Task: estimate the DLPNO-CCSD(T)/CBS//B3LYP-D4 plus ωB97M-V/SMD solvation result for the aqueous cleavage of the Si-H bond of SiH2(SiH3)-H (a cluster model of silicon) by acid hydrolysis with H3O⁺ (3 further explicit waters, etchant at 1 mol/L, direct path with no adduct) (remark: this method missed its lab check; probably too high, as the hydronium must stay beside the bond).
Answer: relative Gibbs energy of the pre-reactive complex (25 °C, separated reactants as zero) 34.8 kJ/mol and free energy change at 25 °C from the separate reactants to the transition state for Si-O bond making, Si-H bond breaking and 2 H transfers 142.7 kJ/mol

Task: estimate the LC-ωPBE-D3(BJ)/SMD//B3LYP-D4 result for the H3PO4-induced splitting of the Si–N bond in a water-solvated silicon nitride cluster (Si(OH)3-NH2) (no further explicit waters, etchant at 1 mol/L, associative path) (remark: this method missed its lab check).
Answer: relative Gibbs energy of the pre-reactive complex (25 °C, separated reactants as zero) -18.6 kJ/mol, ΔG of TS1 for Si-O bond formation at 25 °C with respect to the separate reactants -9.7 kJ/mol, Gibbs free energy of the intermediate (adduct) relative to the separated reactants at 25 °C -44.9 kJ/mol, free energy of the second transition state (Si–N bond breaking) relative to the isolated reactants at 25 °C -16.7 kJ/mol and ΔG of the product complex vs. separated reactants (25 °C) -83.0 kJ/mol

Q: What does LC-ωPBE-D3(BJ)/SMD//B3LYP-D4 give for Si-O bond breaking by H3PO4(aq) in SiO2 modeled as a Si(OH)F2-OSiH3 cluster (2 further explicit waters, etchant at 1 mol/L, associative path) (remark: this method missed its lab check)?
A: The relative Gibbs energy of the pre-reactive complex (25 °C, separated reactants as zero) is 5.6 kJ/mol, the ΔG of TS1 for Si-O bond formation at 25 °C with respect to the separate reactants is 23.5 kJ/mol, the free energy of intermediate 1 (adduct) at 25 °C with respect to the separated reactants is 11.5 kJ/mol, the ΔG(IM2) relative to isolated reactants (adduct, T = 25 °C) is 43.0 kJ/mol and the ΔG of the product complex vs. separated reactants (25 °C) is 31.0 kJ/mol.

Task: estimate the ωB97M-V/C-PCM//B3LYP-D4 result for the breaking of the Ti-O bond by aqueous F⁻ in titanium silicate modeled as the cluster TiF3-OSi(OH)3 (3 further explicit waters, etchant at 1 mol/L, a path on which the metal first binds the new group) (remark: this method missed its lab check; includes the metal's uptake of water; the metal may hold too few waters; forms with a further bridge, which can be much lower, were left out).
Answer: relative Gibbs energy of the pre-reactive complex (25 °C, separated reactants as zero) -79.9 kJ/mol, first transition-state Gibbs energy referenced to infinitely separated reactants (titanium–fluorine bond formation and 2 hydrogen transfers, 25 °C) -36.4 kJ/mol, G_rel of the intermediate after coordination of a new non-water ligand to the metal and before bond cleavage (25 °C, reference: separated reactants) -79.3 kJ/mol and ΔG of the product complex vs. separated reactants (25 °C) -83.0 kJ/mol

Task: estimate the PBE0-D3(BJ)/SMD//B3LYP-D4 result for the wet-etch step in which aqueous HF2⁻ breaks the Mo-O bond of the MoO3 cluster model MoO2(OH)-OMoO2OH (no further explicit waters, etchant at 1 mol/L, a path on which the metal first binds the new group) (remark: this method missed its lab check; includes the metal's uptake of water; the metal may hold too few waters; with so few waters the separated reactants lie too high, so the etchant seems too reactive; forms with a further bridge, which can be much lower, were left out).
Answer: relative Gibbs energy of the pre-reactive complex (25 °C, separated reactants as zero) -27.7 kJ/mol, ΔG of TS1 for Mo-F bond formation at 25 °C with respect to the separate reactants -9.2 kJ/mol, G_rel of the intermediate after coordination of a new non-water ligand to the metal and before bond cleavage (25 °C, reference: separated reactants) -24.2 kJ/mol, Gibbs energy of the second transition state relative to the separated reactants (Mo-F forms, Mo-O breaks and H transfer, 25 °C) -7.2 kJ/mol and ΔG of the product complex vs. separated reactants (25 °C) -28.2 kJ/mol

Task: estimate the LC-ωPBE-D3(BJ)/SMD//B3LYP-D4 result for Si-O bond breaking by HF(aq) in SiO2 modeled as a Si(OH)2F-OSi(OH)3 cluster (4 further explicit waters, etchant at 1 mol/L, associative path) (remark: this method missed its lab check).
Answer: relative Gibbs energy of the pre-reactive complex (25 °C, separated reactants as zero) 14.0 kJ/mol, ΔG of TS1 for Si-F bond formation at 25 °C with respect to the separate reactants 42.6 kJ/mol, free energy of intermediate 1 (adduct) at 25 °C with respect to the separated reactants 21.2 kJ/mol, TS2 free energy referenced to the free reactants (H-transfer step, T = 25 °C) 38.9 kJ/mol, ΔG(IM2) relative to isolated reactants (adduct, T = 25 °C) 37.4 kJ/mol and relative Gibbs energy of TS3 (Si-O scission, 25 °C, separated reactants = 0) 47.4 kJ/mol

Task: estimate the LC-ωPBE-D3(BJ)/SMD//B3LYP-D4 result for ethylenediamine-mediated hydrolysis of the organosilicate low-k model compound Si(OH)2F–CH3 at its Si–C bond in aqueous medium (3 further explicit waters, etchant at 1 mol/L, associative path) (remark: this method missed its lab check).
Answer: relative Gibbs energy of the pre-reactive complex (25 °C, separated reactants as zero) -1.9 kJ/mol, first transition-state Gibbs energy referenced to infinitely separated reactants (silicon–oxygen bond formation and 2 hydrogen transfers, 25 °C) 51.4 kJ/mol, Gibbs free energy of the intermediate (adduct) relative to the separated reactants at 25 °C 26.3 kJ/mol, ΔG(25 °C) for separated reactants → TS2 (2 H transfers accompanying Si–C cleavage) 137.7 kJ/mol and ΔG of the product complex vs. separated reactants (25 °C) -90.5 kJ/mol

Task: estimate the r2SCAN-D4/SMD//B3LYP-D4 result for the breaking of the In-N bond in a cluster model of InN, In(OH)F(H2O)-NHIn(OH)2(H2O), by HF with H3O⁺ participation in the aqueous phase (3 further explicit waters, etchant at 1 mol/L, its parts already together, a path on which the metal first binds the new group) (remark: this method missed its lab check; includes the metal's uptake of water; the metal may hold too few waters; forms with a further bridge, which can be much lower, were left out).
Answer: relative Gibbs energy of the pre-reactive complex (25 °C, separated reactants as zero) -119.9 kJ/mol, Gibbs energy of the second transition state relative to the separated reactants (In-O forms, In-N breaks and H transfer, 25 °C) -57.6 kJ/mol and ΔG of the product complex vs. separated reactants (25 °C) -159.9 kJ/mol

Task: estimate the ωB97M-V/C-PCM//B3LYP-D4 result for Al–As bond oxidation in AlCl2(H2O)-AsH2 (AlAs cluster model) by aqueous Br2 (3 further explicit waters, etchant at 1 mol/L, multistep oxidation) (remark: this method missed its lab check; includes the metal's uptake of water; the metal may hold too few waters).
Answer: relative Gibbs energy of the pre-reactive complex (25 °C, separated reactants as zero) -6.9 kJ/mol, Gibbs energy of the intermediate relative to the separated reactants (with the bond whole and no new group other than water on the metal after the oxidant has split, 25 °C) -253.7 kJ/mol, free energy of the second transition state (Al–As bond breaking) relative to the isolated reactants at 25 °C -248.5 kJ/mol and ΔG of the product complex vs. separated reactants (25 °C) -297.3 kJ/mol

Task: estimate the r2SCAN-D4/SMD//B3LYP-D4 result for hydrolytic cleavage of the silicon–oxygen bond of the SiO2 model compound Si(OSiH3)(OH)2-OSiH3 by H2O in an aqueous medium (4 further explicit waters, in pure water, associative path) (remark: this method missed its lab check).
Answer: relative Gibbs energy of the pre-reactive complex (25 °C, separated reactants as zero) 4.8 kJ/mol, ΔG of TS1 for Si-O bond formation at 25 °C with respect to the separate reactants 55.4 kJ/mol, free energy of intermediate 1 (adduct) at 25 °C with respect to the separated reactants 49.5 kJ/mol, TS2 free energy vs. free reactants (2 H transfers, 25 °C) 63.2 kJ/mol, ΔG(IM2) relative to isolated reactants (adduct, T = 25 °C) 65.1 kJ/mol and G(INT3, adduct) − G(separated reactants) at 25 °C 66.0 kJ/mol

Q: What does ωB97M-V/C-PCM//B3LYP-D4 give for the aqueous oxidation of the Si-H bond of Si(SiH3)F2-H (a cluster model of silicon) by ClO⁻ (3 further explicit waters, etchant at 1 mol/L, multistep oxidation) (remark: this method missed its lab check)?
A: The relative Gibbs energy of the pre-reactive complex (25 °C, separated reactants as zero) is 21.2 kJ/mol, the Gibbs free energy of the intermediate (adduct) relative to the separated reactants at 25 °C is -19.3 kJ/mol, the free-energy barrier height of TS2 vs. free reactants (H–O made, Si–H and O–Cl broken), 25 °C is 36.8 kJ/mol and the ΔG of the product complex vs. separated reactants (25 °C) is -429.3 kJ/mol.

Task: estimate the PBE0-D3(BJ)/SMD//B3LYP-D4 result for hydrolytic cleavage of the tungsten–oxygen bond of the WO3 model compound WO2(OH)-OWO2OH by H2O in an aqueous medium (2 further explicit waters, in pure water, hydrolysis) (remark: this method missed its lab check; includes the metal's uptake of water; the metal may hold too few waters; forms with a further bridge, which can be much lower, were left out).
Answer: relative Gibbs energy of the pre-reactive complex (25 °C, separated reactants as zero) -22.6 kJ/mol and ΔG of the product complex vs. separated reactants (25 °C) 0.1 kJ/mol

Q: What does PBE0-D3(BJ)/SMD//B3LYP-D4 give for the aqueous cleavage of the Hf-O bond of Hf(OH)3-OHf(OH)3 (a cluster model of HfO2) by water (2 further explicit waters, in pure water, hydrolysis) (remark: this method missed its lab check; includes the metal's uptake of water; the metal may hold too few waters; forms with a further bridge, which can be much lower, were left out)?
A: The relative Gibbs energy of the pre-reactive complex (25 °C, separated reactants as zero) is -61.8 kJ/mol, the relative Gibbs free energy of the Hf–O cleavage TS at 25 °C (separated reactants = 0) is -17.1 kJ/mol and the ΔG of the product complex vs. separated reactants (25 °C) is -22.1 kJ/mol.

Task: estimate the ωB97M-V/SMD//B3LYP-D4 result for the aqueous oxidation of the Ge-Ge bond of GeH3-GeH3 (a cluster model of germanium) by H2O2 with NH3 (3 further explicit waters, etchant at 1 mol/L, its parts already together, one-step oxidation) (remark: this method missed its lab check).
Answer: relative Gibbs energy of the pre-reactive complex (25 °C, separated reactants as zero) 26.2 kJ/mol, free-energy barrier relative to infinitely separated reactants, 2 Ge-O bonds form, Ge-Ge breaks, O-O breaks, 25 °C 147.1 kJ/mol and ΔG of the product complex vs. separated reactants (25 °C) -321.9 kJ/mol

Task: estimate the ωB97M-V/C-PCM//B3LYP-D4 result for the Ti-N bond-breaking reaction in wet etching of an oxidized titanium nitride surface (modeled as the cluster TiF3-NHTi(OH)3) by aqueous HF (3 further explicit waters, etchant at 1 mol/L, a path on which the metal first binds the new group) (remark: this method missed its lab check; includes the metal's uptake of water; the metal may hold too few waters; forms with a further bridge, which can be much lower, were left out).
Answer: relative Gibbs energy of the pre-reactive complex (25 °C, separated reactants as zero) -78.3 kJ/mol, ΔG at 25 °C from the separated reactants to the first transition state (Ti–F bond formation with hydrogen transfer) -62.4 kJ/mol, G_rel of the intermediate after coordination of a new non-water ligand to the metal and before bond cleavage (25 °C, reference: separated reactants) -120.5 kJ/mol, free energy of the second transition state (Ti–N bond breaking) relative to the isolated reactants at 25 °C -88.7 kJ/mol and ΔG of the product complex vs. separated reactants (25 °C) -169.9 kJ/mol

Task: estimate the ωB97M-V/C-PCM//B3LYP-D4 result for Si–O bond cleavage in SiF3-OSn(OH)3 (tin silicate cluster model) by HF with H3O⁺ in aqueous solution (3 further explicit waters, etchant at 1 mol/L, its parts already together, associative path) (remark: this method missed its lab check; includes the metal's uptake of water; the metal may hold too few waters; forms with a further bridge, which can be much lower, were left out).
Answer: relative Gibbs energy of the pre-reactive complex (25 °C, separated reactants as zero) -65.6 kJ/mol, ΔG at 25 °C from the separated reactants to the first transition state (Si–F bond formation with hydrogen transfer) -40.5 kJ/mol, free energy of intermediate 1 (adduct) at 25 °C with respect to the separated reactants -59.9 kJ/mol, TS2 free energy referenced to the free reactants (H-transfer step, T = 25 °C) -37.2 kJ/mol, ΔG(IM2) relative to isolated reactants (adduct, T = 25 °C) -52.7 kJ/mol and Gibbs energy ΔG of transition state 3 (silicon–oxygen bond formation) at 25 °C with respect to the reactants at infinite separation -47.0 kJ/mol